Within r²SCAN, ScZr3Sn2C2 (P3m1) is found to have a density of states at the Fermi level with spin-orbit coupling of 0.36 per eV per atom.